Within WC, Ag2CdS4Zr (I-4) is found to have an average electron effective mass of 0.61 mₑ. Al2BP3 (P3m1) was studied in r2SCAN+D3(BJ), where its calculated direct band gap equals 1.607 eV. Ca3PbSe6Sn2 (C2/m) was studied in DFT-HSE06 (remark: doubtful: the gap is so narrow that the bands may be inverted), where its directionally averaged hole effective mass (harmonic mean) equals 0.056 mₑ. TiIrRhPb (I-4m2) was studied in PET-OMat-S (machine-learned potential), where its isotropic shear modulus μ (Hill approximation) equals 56.38 GPa, its E_Hill equals 152.7 GPa, its elastic stiffness constant C11 equals 216.5 GPa, its elastic stiffness constant C12 equals 151.8 GPa, its elastic stiffness constant C13 equals 142.0 GPa and its elastic stiffness constant C33 equals 266.7 GPa. Within PBEsol+D3(BJ), Hg2SSe3Si (P1) is found to have an average electron effective mass of 0.14 mₑ. Within DFT-PBEsol, Co2GeMn (Fm-3m) ((001) in-plane biaxial strain of -1.5%) is found to have a frequency of the lowest Γ-point optical mode (negative values denote imaginary frequencies) of 221.7 cm^-1. Na2RbPS4 (I-42m) was studied in PET-OMat-S (machine-learned potential), where its elastic stiffness constant C44 equals 10.42 GPa, its ν_H equals 0.297, its polycrystalline longitudinal sound velocity equals 3.941 km/s, its speed of sound (shear waves, polycrystal) equals 2.117 km/s and its Debye characteristic temperature from elastic data equals 235.4 K. Within DFT-HSE06, SSeTe2Zn4 (Cm) is found to have a unit-cell parameter a of 13.75 Å, a unit cell dimension b of 4.145 Å, a c-axis lattice parameter of 7.180 Å, a volumetric mass density of 5.175 g/cm3, an average nearest-neighbor distance of 2.459 Å and an interaxial angle β in the conventional cell of 100.0 °.